C$_{10}$H$_{12}$O$_{3}$ (P2$_{1}$, monoclinic) / r2SCAN+rVV10 shifted to the HSE06 gap / refractive index at 589 nm nearly normal to the bc plane: 1.64 / refractive index for 589 nm light polarised parallel to the b-axis: 1.75 / n at 589 nm along the indicatrix axis 8° from the crystallographic c axis: 1.79
C$_{16}$H$_{11}$NO (P$\bar{1}$, triclinic) / r2SCAN+rVV10 shifted to the HSE06 gap / refractive index n at 48° from [010] (λ = 589 nm): 1.55 / n(589 nm) at 44° from the a axis: 1.69 / n at 589 nm along the indicatrix axis 36° from the crystallographic c axis: 3.29
Cr$_{2}$Li$_{2}$N$_{8}$OSr$_{6}$ (P$\bar{1}$, triclinic) / r2SCAN shifted to the HSE06 gap / n at 589 nm along the indicatrix axis 44° from the crystallographic c axis: 2.50 / refractive index n at 38° from [010] (λ = 589 nm): 2.51 / refractive index n at 53° from [010] (λ = 589 nm): 2.57
Ba$_{2}$Li$_{2}$O$_{6}$Pu (R$\bar{3}$m, rhombohedral) / r2SCAN shifted to the HSE06 gap / RI at 589 nm (polarization ⊥ c): 2.01 / index of refraction along c at a wavelength of 589 nm: 2.05